DFT results

LDA predicts that tetragonal scheelite NaO4I (+3% biaxial strain in the (001) plane) has an effective mass of electrons of 0.53 m_e.
r2SCAN+D3(BJ)-ATM gives Mo3P (I-42m, No. 121) a density of states within about 0.4 eV of the Fermi energy of 0.647 states/eV per atom.
r²SCAN gives MnNi3O4 (P2/m, No. 10) a maximum atom-resolved spin moment of 3.989 Bohr magnetons.
LDA gives a sheet of MoSeTe (-1.2% biaxial strain in its plane) an E_strained − E_unstrained of 4.431 meV/atom and an average in-plane stress (tensile positive) of -1.684 N/m.
GW (G0W0 from PBE) gives SrZrO3 (Pm-3m) (at 20 GPa) a theoretical band gap of 5.2 eV.
PET-MAD-S 1.6 (machine-learned potential) predicts that InHF2 (P4/mmm, No. 123) has a formation energy from the elements of -1.8 eV/atom.
r²SCAN predicts that WSe3 (P4/ncc, No. 130) has an effective mass of electrons of 0.69 m_e.
PBE predicts that TiSiO4 (F-43m, No. 216) (remark: doubtful) has a direction-averaged hole mass mh (harmonic mean) of 1.673 m_e.